Simulation summary

According to r2SCAN, CoNiCu$_3$Al$_5$ (No. 99) has a lattice constant a of 2.907 Å and a lattice constant c of 14.62 Å.